Q: What does r2SCAN-D4/SMD//B3LYP-D4 give for the aqueous cleavage of the Hf-O bond of Hf(OH)3-OY(OH)2(H2O) (a cluster model of doped or mixed HfO2) by OH⁻ (hydrolytic pathway, 1 M etchant, 3 added explicit waters) (remark: this method missed its lab check; the metal has fewer neighbors than in many solids, so may react far more easily than its film; the metal may hold too few waters; ωB97M-V's barriers on metals are below measured ones; forms with a further bridge, which can be much lower, were left out)?
A: The Gibbs free energy barrier at 25 °C (largest rise from the reactants or any preceding minimum) is 56.1 kJ/mol and the log10(k_Eyring/s⁻¹) per bond at 25 °C with 1 mol/L etchant is 3.0.

Task: estimate the RPBE result for V_Pd-V_Al divacancy in cubic PdAl in P213 (remark: not checked against measurements).
Answer: association energy (Al vacancy and Pd vacancy, energy released on pairing) 0.20 eV